First-principles data

clean Ru(0001) surface, band of the symmetric W-C stretch of C bonded to O and W (one mode per cell) at the reacting site after the step W(CO)6 → W(CO)5* + CO*, A_cell = 1.0 nm²
functional: DFT-PBEsol
remark: not checked against measurements; the product may have lower forms
IIR per cell (E ⊥ surface): 4.7 km/mol

bare W(110), band of the antisymmetric Si-C stretch of CH3 bonded to Si and W (one mode per cell) at the reacting site after the step SiMe3(NMe2) → SiMe3* + NMe2*, 1.1 nm² cell
functional: DFT-PBEsol
remark: not checked against measurements; the product may have lower forms
IIR per cell (E ⊥ surface): 0.1 km/mol

hydroxylated monoclinic HfO2(-111), with 2.3 terminal OH and 2.3 bridging OH per nm², band of the skeletal bend at C bonded to Mo and O (mixed with the skeletal bend at Mo bonded to five C and O; skeletal bend at O bonded to C and Hf; the 4th highest in wavenumber of 4 such; one mode per cell) at the reacting site after the step Mo(CO)6 → Mo(CO)5* + CO, 1.3 nm² cell
functional: DFT-PBEsol
remark: not checked against measurements; the product may have lower forms
IIR per cell (E ⊥ surface): 0.1 km/mol

low-cristobalite SiO₂(101) (single-silanol coverage: 4.9 nm⁻²), band of the Si-O stretch of OH bonded to Si and Zr (one mode per cell) at the reacting site after the step Zr-O-H* + Hf(NMe2)4 → Zr-O-Hf(NMe2)3* + HNMe2 (earlier: ZrCl4 binds at O-H and loses Cl as HCl, then H2O replaces the grafted group's Cl with OH, releasing HCl (three times)), A_cell = 1.6 nm²
functional: r2SCAN+rVV10
remark: not checked against measurements; the product may have lower forms
IIR per cell (E ⊥ surface): 21 km/mol

Si(100)-(2×1), with one H on each dimer atom, band of the rock of CH3 bonded to C (mixed with the bend of CH bonded to two C and Hf; the higher in wavenumber of 2 such; 2 modes per cell) at the reacting site after the step Si-H* + Hf(MeCp)2Me(OMe) → Si-Hf(MeCp)2(OMe)* + CH4, 1.2 nm² cell
functional: DFT-PBEsol
remark: not checked against measurements; the product may have lower forms; rough, from few k-points
infrared intensity per cell, sum of the two in-plane polarizations: 11 km/mol

amorphous Si₃N₄ surface carrying 4.3 × 10¹⁴ NH₂/cm² and 4.3 × 10¹⁴ NH/cm², band of the N-H stretch of NH bonded to two Si (one mode per cell) at the reacting site before the step N-H* + SiMe3(NMe2) → N-SiMe3* + HNMe2, A_cell = 1.2 nm²
functional: r2SCAN+rVV10
remark: not checked against measurements; one small patch, and a learned potential made the glass
IIR per cell (E ⊥ surface): 1.5 km/mol

bare Rh(111), band of the antisymmetric Co-C stretch of CH bonded to two C and Co (2 modes per cell) at the reacting site after the step CoCp(CO)2 → Co(C5H5)(CO)* + CO*, 1.0 nm² cell
functional: r2SCAN+rVV10
remark: not checked against measurements; the product may have lower forms
IIR per cell (E ⊥ surface): 0.2 km/mol

hydroxylated α-Al₂O₃(11̄02) surface with 4.1 terminal and 4.1 bridging OH groups per nm², band of the bend of OH bonded to three Al (the 2nd highest in wavenumber of 4 such; one mode per cell) at the reacting site after the step O-H* + SiMe3(NMe2) → O-SiMe3* + HNMe2, A_cell = 1.2 nm²
functional: rev-vdW-DF2
remark: not checked against measurements; the product may have lower forms
IIR per cell (E ⊥ surface): 0.1 km/mol